Simulation summary

| Compound | Symmetry | Method | Result |
|---|---|---|---|
| ZrCoBi | F-43m | PBE | volume 20.1 Å³/atom |
| MoTiF6 | P21/c | r²SCAN+U | formation energy -3.24 eV/atom |